First-principles data

Within DFT (PBEsol), Li2Fe2PAs in P4mm is found to have a lattice constant a of 3.704 Å, a lattice constant c of 5.986 Å, a density of 4.681 g/cm³, a mean distance to the nearest neighbour of 2.369 Å, a shortest distance from Li to its first shell of neighbours of 2.624 Å and a longest distance from Li to its first shell of neighbours of 2.815 Å. Within DFT (PBE), trigonal TaPb2CGe2 in P3m1 (at 1.5 GPa) is found to have a lattice constant a of 3.336 Å, a lattice constant c of 13.89 Å, a density of 9.331 g/cm³, a mean distance to the nearest neighbour of 2.491 Å, a shortest distance from Pb to its first shell of neighbours of 2.304 Å and a longest distance from Pb to its first shell of neighbours of 3.336 Å. monoclinic Ag2Cu3AuSn2 in Pm (-0.5% biaxial strain in the (001) plane) was studied in DFT (LDA), where its lattice constant a equals 4.926 Å, its lattice constant b equals 4.435 Å, its lattice constant c equals 5.710 Å, its density equals 11.19 g/cm³, its mean distance to the nearest neighbour equals 2.718 Å and its shortest distance from Cu to its first shell of neighbours equals 2.668 Å. Within DFT (PBE), Cd3ZnTe2Se2 in Cmm2 (-0.5% biaxial strain in the (010) plane) is found to have a lattice constant a of 8.841 Å, a lattice constant b of 8.984 Å, a lattice constant c of 6.253 Å, a density of 5.455 g/cm³, a mean distance to the nearest neighbour of 2.631 Å and a shortest distance from Se to its first shell of neighbours of 2.521 Å. rhombohedral ordered AlP0.5As0.5 in R3m (+1.5% biaxial strain in the (0001) plane) was studied in DFT (PBE), where its lattice constant a equals 4.031 Å, its lattice constant c equals 19.32 Å, its density equals 2.929 g/cm³, its mean distance to the nearest neighbour equals 2.422 Å, its shortest distance from As to its first shell of neighbours equals 2.475 Å and its longest distance from As to its first shell of neighbours equals 2.480 Å. tetragonal HfMoSe5 in I4mm (at 3 GPa) was studied in DFT (PBEsol), where its lattice constant a equals 6.780 Å, its lattice constant c equals 11.02 Å, its density equals 4.388 g/cm³, its mean distance to the nearest neighbour equals 2.355 Å, its shortest distance from Se to its first shell of neighbours equals 2.271 Å and its longest distance from Se to its first shell of neighbours equals 2.482 Å. Within DFT (PBEsol), GeSi2 in P3m1 (-1% uniaxial strain along [0001]) is found to have a lattice constant a of 3.899 Å, a lattice constant c of 9.432 Å, a density of 3.445 g/cm³, a mean distance to the nearest neighbour of 2.365 Å, a shortest distance from Ge to its first shell of neighbours of 2.381 Å and a longest distance from Ge to its first shell of neighbours of 2.389 Å. As measured, unstrained ZnSiO3 (amorphous) has a density of 3.86 g/cm³ (glass). rhombohedral zinc metasilicate in R32 (+4.5% uniaxial strain along [11-20]) was studied in DFT (PBEsol), where its lattice constant a equals 4.888 Å, its lattice constant c equals 12.72 Å, its density equals 5.187 g/cm³, its mean distance to the nearest neighbour equals 1.826 Å, its shortest distance from O to its first shell of neighbours equals 1.749 Å and its longest distance from O to its first shell of neighbours equals 1.974 Å. Within DFT (PBEsol), hexagonal AgAu4Pd in P-6m2 (at 12 GPa) is found to have a lattice constant a of 4.518 Å, a lattice constant c of 5.414 Å, a density of 17.39 g/cm³, a mean distance to the nearest neighbour of 2.638 Å, a shortest distance from Pd to its first shell of neighbours of 2.609 Å and a longest distance from Pd to its first shell of neighbours of 2.936 Å. Within DFT (PBEsol), tetragonal ordered Cs0.5Na0.5PbBr3 in P4/mmm (at 2 GPa) is found to have a lattice constant a of 5.691 Å, a lattice constant c of 11.44 Å, a density of 4.703 g/cm³, a mean distance to the nearest neighbour of 3.067 Å, a shortest distance from Cs to its first shell of neighbours of 4.024 Å and a longest distance from Cs to its first shell of neighbours of 4.249 Å. Within DFT (PBEsol), tetragonal HfSnS4 in P-4m2 is found to have a lattice constant a of 4.323 Å, a lattice constant c of 6.683 Å, a density of 5.657 g/cm³, a mean distance to the nearest neighbour of 2.497 Å, a shortest distance from Hf to its first shell of neighbours of 2.457 Å and a longest distance from Hf to its first shell of neighbours of 2.457 Å. As measured, unstrained PbSnS3 (orthorhombic, Pnma) has a density of 5.96 g/cm³. PbSnS3 in R3m (+2.4% biaxial strain in the (0001) plane) was studied in rev-vdW-DF2, where its lattice constant a equals 3.920 Å, its lattice constant c equals 27.71 Å, its density equals 5.702 g/cm³, its mean distance to the nearest neighbour equals 2.681 Å, its shortest distance from Sn to its first shell of neighbours equals 2.645 Å and its longest distance from Sn to its first shell of neighbours equals 2.709 Å. Within DFT (PBEsol), hexagonal TaMn6Al3As3 in P-6m2 (-1.2% biaxial strain in the (0001) plane) is found to have a lattice constant a of 4.899 Å, a lattice constant c of 8.270 Å, a density of 7.886 g/cm³, a mean distance to the nearest neighbour of 2.495 Å, a shortest distance from Ta to its first shell of neighbours of 2.672 Å and a longest distance from Ta to its first shell of neighbours of 3.172 Å. rhombohedral HfWCSi in R3m (-1% uniaxial strain along [1-100]) was studied in DFT (PBEsol), where its lattice constant a equals 3.169 Å, its lattice constant c equals 19.13 Å, its density equals 11.98 g/cm³, its mean distance to the nearest neighbour equals 2.270 Å, its shortest distance from Si to its first shell of neighbours equals 2.608 Å and its longest distance from Si to its first shell of neighbours equals 2.842 Å. In experiments on unstrained MgO (NaCl type, Fm-3m), a = 4.211 Å. In experiments on unstrained MgO (periclase, cubic, Fm-3m), the density is 3.6 g/cm³. cubic magnesium oxide in Fm-3m (+1.5% uniaxial strain along [111]) was studied in DFT (PBE), where its lattice constant a equals 4.269 Å, its density equals 3.441 g/cm³, its mean distance to the nearest neighbour equals 2.135 Å, its shortest distance from Mg to its first shell of neighbours equals 2.135 Å, its longest distance from Mg to its first shell of neighbours equals 2.135 Å and its mean transverse strain equals -0.198 %. rhombohedral RuCo3GeSi3 in R3 was studied in DFT (PBEsol), where its lattice constant a equals 6.353 Å, its lattice constant c equals 7.933 Å, its density equals 7.810 g/cm³, its mean distance to the nearest neighbour equals 2.330 Å, its shortest distance from Si to its first shell of neighbours equals 2.318 Å and its longest distance from Si to its first shell of neighbours equals 2.879 Å.